amorphous Si3N4 with 4.3 NH2 and 4.3 NH per nm², etch step (*N)SiF3 + HF(g) + HF(g) → *NH + HF(g) + SiF4(g) (HF breaking the last Si-N back bond, with a second HF as the proton's relay; once the site has reacted with 2 HF), at a site where one Si atom starts bonded to F at 1.58, F at 1.58, F at 1.58, N at 1.67 Å, 1.16 nm² cell
functional: r2SCAN+rVV10
remark: not checked against measurements; a proton is already shared or passed in the adsorbed state; one patch of a glass that a learned potential made; one site of one small amorphous model; the surface is metastable, as it has a lower form
co-adsorption energy of both molecules before reaction (negative if bound): -1.77 eV

H-terminated Ge(110) (one H per surface Ge atom), etch step (*Ge)(*GeH)2GeF + HF(g) + HF(g) → (*GeH)2GeF2 + *GeH + HF(g) (HF breaking the Ge-Ge back bond, with a second HF as the proton's relay), 1.36 nm² cell
functional: HSE06-D3(BJ)//r2SCAN+rVV10 with a ωB97M-V cluster correction
remark: not checked against measurements
co-adsorption energy of both molecules before reaction (negative if bound): -0.83 eV
reaction energy (from the separated reactants to the separated products): -0.02 eV
reaction energy (from the separated reactants to the adsorbed products, before desorption): -0.37 eV
desorption energy of the gaseous product: 0.35 eV